Q: What does r2SCAN meta-GGA give for Na3Sc(BO3)2 [#2]?
A: The total magnetic moment per atom is 0.00 μB per atom.

Task: estimate the DFT (PBE) result for Ag3F13 [#2].
Answer: total magnetic moment per atom 0.00 μB per atom

Q: What does HSEsol give for K2MgSnSe4 [#121]?
A: The total magnetic moment per atom is 0.00 μB per atom.

Task: estimate the DFT (PBE) result for Nb2Mn3Ga [#194].
Answer: total magnetic moment per atom 0.00 μB per atom